Experiment gives bulk AlCu (C2/m) a band gap of 0 eV (metallic, no gap). At the HSE06 level, a monoclinic AlCu(010) slab (P2_1/m, monoclinic) (6.0 Å film) shows a computed electronic band gap of 0.00 eV.

According to WC, a film, in (010) orientation, of copper indium sulfide (about 8 Å thick (on the ordered crystal's own axes), with Te for the outermost S) has a VBM depth below vacuum of 5.24 eV.

According to r²SCAN+rVV10, a cubic Co4CuSe8(001) slab (F-43m, cubic) (9.8 Å film) has a work function Φ of 5.56 eV.

According to r²SCAN+SOC, a trigonal InBP2(11-20) slab (P3m1, trigonal) (9.0 Å film) has a computed minimum vertical band gap of 0.979 eV.